Computed values

Sc2AsS [R-3m], (10-14) surface by r2SCAN (remark: on (10−14), N next to Sc, H to As and Sc) → r²SCAN barrier height ΔE‡ for dissociating adsorbed NH3 1.60 eV, r2SCAN NH3(g) dissociative chemisorption barrier 0.66 eV, r2SCAN energy of NH3 fragments coadsorbed on neighboring sites 0.60 eV, r2SCAN transition-state energy for NH3 dissociation 0.66 eV
Co2MnFeS4 [I-4] by r2SCAN → E_f -0.6 eV atom⁻¹
ZrGaGe2 [Cmcm] by r2SCAN → calculated density 6.96 g/cm^3, energy relative to competing phases 47 meV atom⁻¹, cohesive energy 4.51 eV atom⁻¹, density of states at the Fermi level 0.30 per eV per atom
tetragonal In4SnSe4 [I-4] by r²SCAN+rVV10 → calculated density 5.33 g/cm^3, energy relative to competing phases 74 meV atom⁻¹, cohesive energy 3.29 eV atom⁻¹
SrHf(BO3)2 [P-31c] by G0W0 from r²SCAN → calculated G₀W₀ gap 8.22 eV
tetragonal ordered Hg0.75Zn0.25S [I-42m] by an optimally tuned hybrid (PBE-based) → tuned short-range Fock exchange fraction α 25.1 %, quadratic spread of the Wannier function used to tune the functional 2.45 Å²
ZrAs [Cmcm], (112) surface by r2SCAN → surface energy per unit area 0.8 J/m^2
BaCuSi [Pnma] by r2SCAN → calculated density 4.80 g/cm^3, cohesive energy 3.87 eV atom⁻¹, density of states at the Fermi level 0.491 per eV per atom
hexagonal CsBa2PCl2 [P63/mmc] by r²SCAN+rVV10 → net spin moment 0.0 μ_B/atom
monoclinic CaMgTeSe [P21/m] by r²SCAN+rVV10 → calculated density 4.35 g/cm^3, energy relative to competing phases 61 meV atom⁻¹, cohesive energy 3.95 eV atom⁻¹
rhombohedral CaScS2 [R-3m], compare: mixture by PBEsol → V0 (PBEsol) 19.24 A^3/atom, PBEsol formation energy -2.082 eV atom⁻¹
orthorhombic Fe2NiSi3 [Cmmm], (151) face by r2SCAN → surface energy per unit area 1.4 J/m^2